Tl2CdCl2F2 in I4/mmm by r2SCAN → closest Cd–F contact distance 2.27 angstrom, closest Cd–Cl contact distance 2.59 angstrom, closest Tl–F contact distance 3.04 angstrom
C3H4CdIN3S in P21/c by r2SCAN+rVV10 → energy spacing of the two uppermost valence bands 0.00 eV
CdCu₂Se₂SiTe₂ in Fmm2 by r2SCAN+rVV10 → copper 3d occupation number per atom 9.8, occupied Cu 3d band center relative to the valence band maximum -2.12 eV, cadmium 4d occupation number per atom 10, occupied Cd 4d band center relative to the valence band maximum -9.13 eV, silicon 3p occupation number per atom 2.4, tellurium 5s occupation number per atom 1.8
Br₃Cl₆Cs₃Sb₂ in P-3m1 by r2SCAN+rVV10 → volume per atom 34 Å³/atom
AlCaNi in Pnma by r2SCAN → nickel 3d occupation number per atom 9.0, normalized first moment of the occupied Ni 3d projected density of states about E_F -1.67 eV, aluminum 3p occupation number per atom 2.7, normalized first moment of the occupied Al 3p projected density of states about E_F -2.50 eV
CeRh2Sn in Amm2 by r2SCAN → Im ε_inter at ħω = 0.5 eV 21, Im ε_inter at ħω = 0.75 eV 29, Im ε_inter at ħω = 1 eV 39, Im ε_inter at ħω = 1.25 eV 33, Im ε_inter at ħω = 1.5 eV 27, Im ε_inter at ħω = 2 eV 30
AgCu₂In₂MgY₃ in Amm2 by r2SCAN → volume per atom 22 Å³/atom
Ra₂Se₄V in P2₁/m by r2SCAN+rVV10 → energy above the convex hull 5 meV atom⁻¹, cohesive energy 4.42 eV/atom, ρ_calc 6.13 g/cm³, formation energy with SOC -1.689 eV/atom